Calculated properties

orthorhombic IrBa₂O₃ (space group Immm)
functional: Meep, on r2SCAN
photomask dense-line image contrast: 100 %
mask-induced best-focus difference between two pitches: 13.9 nm

Ni3Sn-type lanthanum trialuminide (space group P6₃/mmc)
functional: Meep, on r2SCAN
photomask dense-line image contrast: 92.0 %
mask-induced best-focus difference between two pitches: 16.2 nm